Calculated properties

LaAlO3 (amorphous), reaction La-O + CH3OH → La-OCH3 + H-O of one molecule with one La-O bond, a single representative La–O bond, 2.68 Å, whose attacked La has 6 O nearest neighbours and whose leaving O has 1 Al and 3 La at angles of 92°, 100° and 141° to it, with the molecule next to the bond prior to reaction by r2SCAN+rVV10 (remark: a learned potential made the glass; other bonds change too) => distance from the attacked La to the leaving O 2.70 Å, distance from the attacked La to the molecule's O 2.59 Å, distance from the molecule's O to the transferred H 1.01 Å, distance from the leaving O to the transferred H 3.28 Å